Task: estimate the GGA-PBEsol result for a (100)-oriented Ni2InSn2 surface [Pmmn] (thickness t = 8.8 Å).
Answer: surface energy γ 0.80 J m⁻²

Q: What does BEEF-vdW give for a (100)-oriented InGaN2 surface [Pmc2_1] (thickness t = 8.3 Å) (remark: doubtful: it includes the strain energy of another functional's geometry)?
A: The surface energy γ is 1.48 J m⁻².

Q: What does PET-OMat-S (machine-learned potential) give for a (100)-oriented Sr2Zn3As2O2 surface [I4/mmm] (thickness t = 8.1 Å)?
A: The surface energy γ is 0.75 J m⁻².

Q: What does HSE give for a (001)-oriented TaIrSi surface [Pnma] (thickness t = 14.5 Å) (remark: doubtful: it includes the strain energy of another functional's geometry)?
A: The surface energy γ is 3.34 J m⁻².

Task: estimate the r²SCAN result for a (100)-oriented Hf5C4N surface [C2/m] (thickness t = 9.4 Å).
Answer: surface energy γ 4.28 J m⁻²

Q: What does GGA-PBEsol give for the (001) surface of Ti4Nb2Mo [P-1] (12.1 Å film)?
A: The surface energy γ is 2.34 J m⁻².

Q: What does r²SCAN give for a (100)-oriented Ba3GeO surface [Pnma] (thickness t = 15.1 Å)?
A: The surface energy γ is 0.46 J m⁻².

Task: estimate the HSE result for a (11-20)-oriented SnGe4S4Te surface [R3m] (thickness t = 3.9 Å) (remark: doubtful: it includes the strain energy of another functional's geometry).
Answer: surface energy γ 0.02 J m⁻²

Task: estimate the r²SCAN result for a (010)-oriented La2In surface [Pnma] (thickness t = 5.5 Å).
Answer: surface energy γ 0.74 J m⁻²

Task: estimate the r²SCAN result for a (110)-oriented Mg2Zn3Ga4 surface [Fmmm] (thickness t = 6.6 Å) (remark: doubtful: the cells may differ in a second way, such as a distortion that only some of them made, so their differences needn't come from the stated change).
Answer: surface energy γ 0.74 J m⁻²

Task: estimate the HSEsol result for the (010) surface of Co2V2O7 [C2/m] (8.5 Å film) (remark: doubtful: it includes the strain energy of another functional's geometry).
Answer: surface energy γ 0.55 J m⁻²

Task: estimate the r²SCAN result for a (010)-oriented BaAuBiSe3 surface [P2_1/m] (thickness t = 4.2 Å) (remark: doubtful: it includes the strain energy of another functional's geometry).
Answer: surface energy γ 0.38 J m⁻²

Task: estimate the r²SCAN result for the (010) surface of Y3GaSe2 [Immm] (8.6 Å film).
Answer: surface energy γ 0.75 J m⁻²

Task: estimate the GGA-PBEsol result for a (100)-oriented UIrSi3 surface [I4mm] (thickness t = 8.2 Å).
Answer: surface energy γ 1.63 J m⁻²

Q: What does GGA-PBEsol give for a (101)-oriented Y5Sc4In4 surface [I4/m] (thickness t = 13.2 Å)?
A: The surface energy γ is 1.33 J m⁻².

Task: estimate the r2SCAN+SOC result for a (100)-oriented SrZn3 surface [Pmmn] (thickness t = 4.3 Å).
Answer: surface energy γ 0.86 J m⁻²

Q: What does MACE-MPA-0 (machine-learned potential) give for the (110) surface of K3NbO2S2 [Fmm2] (10.3 Å film)?
A: The surface energy γ is 0.28 J m⁻².

Task: estimate the LDA result for the (110) surface of MgZrIrAl [F-43m] (6.8 Å film) (remark: doubtful: it includes the strain energy of another functional's geometry).
Answer: surface energy γ 1.79 J m⁻²

Task: estimate the MACE-MPA-0 (machine-learned potential) result for a (100)-oriented Tl2HgSiSe4 surface [I-42m] (thickness t = 11.9 Å).
Answer: surface energy γ 0.13 J m⁻²

Task: estimate the LDA result for the (100) surface of SnPtO4 [Cmmm] (16.3 Å film) (remark: doubtful: it includes the strain energy of another functional's geometry).
Answer: surface energy γ 1.83 J m⁻²

Task: estimate the r²SCAN result for the (010) surface of WSi3C4 [Cm] (6.2 Å film).
Answer: surface energy γ 2.15 J m⁻²

Task: estimate the HSE result for a (110)-oriented CoAgCu surface [C2/m] (thickness t = 10.1 Å) (remark: doubtful: it includes the strain energy of another functional's geometry).
Answer: surface energy γ 1.06 J m⁻²

Task: estimate the r²SCAN result for a (100)-oriented ZrCoGe surface [P4/nmm] (thickness t = 3.8 Å).
Answer: surface energy γ 2.13 J m⁻²

Q: What does MACE-MPA-0 (machine-learned potential) give for a (110)-oriented VAu8 surface [I4/mmm] (thickness t = 6.2 Å) (remark: not the ground state)?
A: The surface energy γ is 0.74 J m⁻².